4H-SiC (space group P63mc), W on C's site, 4H polytype, hexagonal (h) C site, neutral, W relaxed off the site, like an interstitial beside a vacancy; HSE06 (partly with r²SCAN force constants) + T-matrix (remark: not checked against measurements; from a small supercell, whose images affect the defect strongly); lowest resonance frequency in phonon scattering from the phase shifts, including broad resonances 3.9 THz